Task: estimate the r2SCAN result for hcp Ru(10-11) with a flat, clean surface (cut with its top layer 1.71 Å above the next, primitive surface cell) (remark: not checked against measurements).
Answer: fraction of electrons reflected into a different band 0.50

Q: What does r2SCAN give for Al-terminated D022 Al3Ti(101) with a flat, clean surface (terminated with the top layer 0.87 Å above the next ((Ti)) layer, (1×1) surface cell) (remark: not checked against measurements)?
A: The fraction of electrons reflected into a different band is 0.16.

Task: estimate the r2SCAN result for LaSi2 (ThSi2-type) (001) plane, Si-terminated, no roughness or adsorbates (terminated with the top layer 1.09 Å above the next ((Si)) layer, (1×1) surface cell) (remark: not checked against measurements).
Answer: fraction of electrons reflected into a different band 0.07